First-principles data

Compound & Space group & Theory & Remark & Energy of mixing from FeRh2Sn and FeRh2Pb in the I4/mmm structure [meV/atom] \\
\hline
Fe2Rh4SnPb & Cmmm & GAM & doubtful: it includes the strain energy of another functional's geometry & 3.597 \\